Calculated properties

crystal; system; functional; remark; mean electronic polarisability at zero frequency [Å^3]
gaseous SeBr(NH2); name: amidobromoselenium; ωB97M-V without VV10//ωB97X-D3(BJ); not checked against measurements; 9.32
gaseous AsOCl3; name: trichlorooxoarsenic; ωB97M-V without VV10//ωB97X-D3(BJ); not checked against measurements; 11.3
gaseous IrO4; name: iridium tetroxide; ωB97M-V without VV10//ωB97X-D3(BJ); not checked against measurements; 7.68
gaseous Se(NMe2)(OH); name: (dimethylamido)(hydroxo)selenium; ωB97M-V without VV10//ωB97X-D3(BJ); not checked against measurements; 10.1
gaseous InMe2(nPr); name: dimethyl(propyl)indium; ωB97M-V without VV10//ωB97X-D3(BJ); not checked against measurements; 15.2
gaseous SiH3(StBu); name: (tert-butanethiolato)silane; ωB97M-V without VV10//ωB97X-D3(BJ); not checked against measurements; 14.9
gaseous Ir(chd); name: (1,3-cyclohexadiene)iridium; ωB97M-V without VV10//ωB97X-D3(BJ); not checked against measurements; 17.7
gaseous ReO2Me; name: methyldioxorhenium; ωB97M-V without VV10//ωB97X-D3(BJ); not checked against measurements; 8.66
gaseous Ru(OH); name: hydroxoruthenium; ωB97M-V without VV10//ωB97X-D3(BJ); not checked against measurements; 6.91
gaseous YCl2(NEtMe); name: dichloro(ethylmethylamido)yttrium; ωB97M-V without VV10//ωB97X-D3(BJ); not checked against measurements; 16.9
gaseous SnF2Br; name: bromodifluorotin; ωB97M-V without VV10//ωB97X-D3(BJ); not checked against measurements; 9.10
gaseous AlH2(iBu); name: dihydrido(isobutyl)aluminium; ωB97M-V without VV10//ωB97X-D3(BJ); not checked against measurements; 11.9
gaseous Ir(Me-amd)(cod); name: (1,5-cyclooctadiene)(N,N'-dimethylacetamidinato)iridium; ωB97M-V without VV10//ωB97X-D3(BJ); not checked against measurements; 28.3
gaseous AsBr; name: arsenic monobromide; ωB97M-V without VV10//ωB97X-D3(BJ); not checked against measurements; 7.98
gaseous AlMe(nPr); name: methyl(propyl)aluminium; ωB97M-V without VV10//ωB97X-D3(BJ); not checked against measurements; 14.0
gaseous InMe(iBu); name: isobutyl(methyl)indium; ωB97M-V without VV10//ωB97X-D3(BJ); not checked against measurements; 17.1
gaseous Sc(SH)2; name: bis(sulfanyl)scandium; ωB97M-V without VV10//ωB97X-D3(BJ); not checked against measurements; 14.5
gaseous WPhCl5; name: pentachloro(phenyl)tungsten; ωB97M-V without VV10//ωB97X-D3(BJ); not checked against measurements; 30.8
gaseous TeF3; name: tellurium trifluoride; ωB97M-V without VV10//ωB97X-D3(BJ); not checked against measurements; 5.75
gaseous In(tBu)2; name: bis(tert-butyl)indium; ωB97M-V without VV10//ωB97X-D3(BJ); not checked against measurements; 23.8
gaseous Mo(NMe2)2; name: bis(dimethylamido)molybdenum; ωB97M-V without VV10//ωB97X-D3(BJ); not checked against measurements; 19.4
gaseous HfF2; name: hafnium difluoride; ωB97M-V without VV10//ωB97X-D3(BJ); "not checked against measurements; the spin-orbit correction may lower a closed shell slightly too much"; 9.96
gaseous Ag(CNMe); name: (methyl isocyanide)silver; ωB97M-V without VV10//ωB97X-D3(BJ); not checked against measurements; 16.4
gaseous Mn(CO); name: carbonylmanganese; ωB97M-V without VV10//ωB97X-D3(BJ); not checked against measurements; 11.7